Simulation summary

At the WC level, CuPt2 (I4/mmm, #139) (on the lattice of Co2Cu) shows a DOS within ~0.2 eV of EF of 0.921 states/eV per atom and an avg. Fermi velocity vF of 4.530 10⁵ m/s.